Calculated properties

BEEF-vdW predicts that orthorhombic CaZrO3 (space group Pnma) has a calculated band gap of 4.05 eV.